Computed values

1. Ti4C2TeSe3 (Amm2): rev-vdW-DF2 energy of formation -0.7 eV/atom
2. Si4GeC3 (P-43m): WC (remark: doubtful: it includes the strain energy of another functional's geometry) energy of formation 0.2 eV/atom
3. InGaSSe (R3m): MACE-MPA-0+D3(BJ) (machine-learned potential) (remark: without LO-TO splitting) top optical phonon 278 cm-1
4. Bi2Sb2SeTe5 (P2/m), sheet, 1 layer: HSE06 hybrid DFT calculated smallest direct gap 1.378 eV